DFT results

c-Si, nearest-neighbor Fe_i–Ge_Si pair, charge +1, spin 3/2, about Cs symmetry, nucleus: Si with 4 Si at 2.36 to 2.42 Å and 1 Fe at 2.71 Å, 2.71 Å from the atom with the most spin, mean of 2 alike; hybrid DFT (HSE06) (remark: the isotropic part lacks core polarization); ²⁹Si isotropic hf coupling (A_xx + A_yy + A_zz)/3 -6.01 MHz; ²⁹Si anisotropic hyperfine parameter b (with A∥ = a + 2b) -0.92 MHz
4H-SiC in P63mc, nearest-neighbor O_i–B_Si pair, 4H polytype, charge 0, spin 1/2, on the hexagonal site of Si, about C1 symmetry, nucleus: Si with 4 C at 1.86 to 1.91 Å, 1.86 Å from the atom with the most spin; r2SCAN on HSE06 geometries (remark: the isotropic part lacks core polarization); ²⁹Si isotropic hf coupling (A_xx + A_yy + A_zz)/3 24.3 MHz; ²⁹Si anisotropic hyperfine parameter b (with A∥ = a + 2b) 0.85 MHz
quartz (SiO2) in P3221, point defect C_O, charge 0, spin 1, about C1 symmetry, nucleus: Si with 3 O at 1.61 to 1.62 Å and 1 C at 1.79 Å, 1.79 Å from the atom with the most spin, the lower in isotropic coupling's size of 2 such; DD-PBE0 on HSE06 geometries (remark: the isotropic part lacks core polarization); ²⁹Si isotropic hf coupling (A_xx + A_yy + A_zz)/3 31.8 MHz; ²⁹Si anisotropic hyperfine parameter b (with A∥ = a + 2b) 1.85 MHz
β-Si3N4, point defect As_N, charge +1, spin 1/2, on the N site with 3 Si at a mean 1.73 Å, about C3h symmetry, nucleus: Si with 3 N at 1.70 to 1.71 Å and 1 As at 2.18 Å, 2.18 Å from the atom with the most spin, mean of 3 alike; PBEsol on HSE06 geometries (remark: this charge is never the stable one; the isotropic part lacks core polarization); ²⁹Si isotropic hf coupling (A_xx + A_yy + A_zz)/3 14.2 MHz; ²⁹Si anisotropic hyperfine parameter b (with A∥ = a + 2b) 0.71 MHz